Computed values

r2SCAN gives BBiS4Sr [C2/m, monoclinic] a theoretical band gap of 2.12 eV. r2SCAN predicts that CrF6Ni [R-3, rhombohedral] (remark: not the ground state) has a volume of 11.3 Å³/atom. rev-vdW-DF2 predicts that GeNi3Zn3 [R-3m, rhombohedral] has a formation energy of -0.20 eV/atom. N12-SX gives AsInTeZn [R3m, rhombohedral] a theoretical smallest direct gap of 0.975 eV.